Computed values

[a mean-field microkinetic model on r2SCAN+rVV10//rev-vdW-DF2 (worse than guessing on published processes)] thermal ALD of Rh on Rh(211) using Rh(acac)(CO)2 and Si2H6, doses: 10 Pa for 2 s then 100 Pa for 10 s, with 5 s purges, acac: acetylacetonate (remark: this model missed its lab check; every site acts as a step edge in the model; the precursor already loosens a ligand as it lands; the model has no sink for the precursor's carbon, so any that stays limits growth; saturation is unsure, as dense layers rebuild the surface; the slab's lower magnetic state isn't used; no growth of Rh, with solid Rh3Si4 favoured; that may be false, as this functional puts deposition too far uphill): net GPC (Rh, 300 °C) = 0.00 atoms/nm², net GPC (Rh, 400 °C) = 0.00 atoms/nm²